reaction Ti(N(CH3)2)2* → Ti(N(CH3)2)* + N(CH3)2* on Si-terminated TiSi(210) (axes b < c < a) by RPBE//rev-vdW-DF2 (remark: this method puts whole depositions too far uphill) => reaction energy with each species adsorbed separately 0.95 eV
H-covered InN(0001), reaction H(g) + H* → H2(g) (abstraction by a radical) at a surface In atom, H on three top atoms in four, 1.30 nm² cell by RPBE//r2SCAN+rVV10 (remark: not checked against measurements) => energy of the separated products relative to the separated reactants -2.25 eV, reaction energy from separated reactants to adsorbed products, before desorption -2.23 eV, energy needed to release the adsorbed product into the gas phase -0.02 eV
the reaction CH3CHCH2* → CH2CHCH2* + H* on Ni-terminated δ-Ni2Si(100) (axes b < a < c) by optB88-vdW//rev-vdW-DF2 (remark: not checked against measurements) => reaction energy with each species adsorbed separately 0.30 eV
a-Al2O3 slab with 7.2 surface OH per nm², reaction MoOF4 → MoOF3* + F* (with one of the surface's OH pulled off it and onto the Mo), 1.11 nm² surface unit cell by optB88-vdW//r2SCAN+rVV10 (remark: not checked against measurements; one patch of a glass that a learned potential made; the slab has a lower form) => energy of the adsorbed products relative to the separated reactants -2.06 eV
B–H bond scission of BH* to B* + H* over Mo(110) by r2SCAN+rVV10//rev-vdW-DF2 (remark: not checked against measurements) => reaction energy with each species adsorbed separately -0.08 eV
amorphous SiO2 with an areal OH density of 4.1 groups/nm², reaction O-H* + (O)2HfCl2* → (O)3HfCl* + HCl (later ligand exchange; following O-H* + HfCl4 → O-HfCl3* + HCl and then O-H* + O-HfCl3* → (O)2HfCl2* + HCl; the grafted Hf is bonded to two O and one OH of the surface), surface cell area 1.45 nm² by r2SCAN+rVV10 (remark: not checked against measurements; one patch of a glass that a learned potential made) => overall reaction energy, products separated 1.32 eV, ΔE(ads. products), pre-desorption reaction energy 0.66 eV, energy needed to release the adsorbed product into the gas phase 0.65 eV
W(110) with 3.5×10¹⁴ Cl/cm² on its terrace, etch step *WCl + *Cl → WCl2(g) (the W is an adatom, and takes Cl from the terrace), surface unit cell of 1.13 nm² by RPBE//r2SCAN+rVV10 (remark: not checked against measurements; the open-shell product is less sure) => ΔE_rxn including desorption of the products 5.53 eV, energy of the desorbed gaseous product relative to its adsorbed state 5.48 eV
Si(111) with one H bonded to every outermost Si atom, etch step (*Si)Ge(OH)3 → *Si(OH) + Ge(OH)2(g) (Ge(OH)2 leaving), surface unit cell of 1.15 nm² by r2SCAN+rVV10 (remark: this method missed its lab check on desorption) => ΔE_rxn including desorption of the products 0.53 eV, energy of the desorbed gaseous product relative to its adsorbed state 0.44 eV